Calculated properties

r2SCAN gives a 2D form of monoclinic MnSnSe₄ (P2/m) (2 layers) a computed band gap of 0.0 eV.

HSEsol+SOC gives Mg3Y2Co2 (P2/m) a computed band gap of 0.0 eV.